Calculated properties

At the r2SCAN meta-GGA level, Si on Hf's site near the interface of monoclinic HfO2(001) on amorphous SiO2 (0.4 Å into the monoclinic HfO2 from interface 2, at a site bonded to 7 O) (remark: one site in one model; a metastable level in HSE06; includes a wider rearrangement of the stack; the same calculation in HSE06 missed its lab check) shows a +1/0 transition energy with respect to the valence-band top of monoclinic HfO2 of 0.35 eV.